{"compound": "D022 InPd₃", "system": "under 5 GPa pressure", "method": "HSE", "density of states within about 0.2 eV of the Fermi level [states/eV per atom]": 0.269, "mean Fermi velocity [10⁵ m/s]": 9.477}
{"compound": "GaSiZn₄", "space_group": "Pmmm", "system": "lattice fixed to that of Zn₄GaAl", "method": "LDA", "density of states within about 0.2 eV of the Fermi level [states/eV per atom]": 0.320}